Crystal; System; Method; ⟨d(Al–O)⟩ over 3 O neighbors of the defect Al [Å]
alpha-quartz SiO2; substitutional Al impurity at the Si site neighboring a substitutional As impurity at the Si site (Al_Si–As_Si), C1-symmetric defect with net charge 0; HSE06 at r2SCAN's lattice; 1.713